Simulation summary

- PtTe [R-3m]: rev-vdW-DF2 mean density of states in a window of roughly ±0.4 eV centred on EF 0.467 states/eV per atom
- AuCuSn2 [R3], Zn substituting for Au (site 1 of 3), 1 in 6: r²SCAN+rVV10 mean density of states in a window of roughly ±0.4 eV centred on EF 0.326 states/eV per atom